Simulation summary

We ran hybrid DFT (HSE06) on the (10-11) face of strontium metatantalate (SrTa2O6) (space group P-31m, No. 162) (slab thickness = 10.4 Å) and found that its IP is 8.17 eV.
When ordered InP0.25As0.75(010) surface (space group Cm, No. 8) (slab thickness = 4.3 Å) is calculated with DFT (LDA), the IP is 5.29 eV.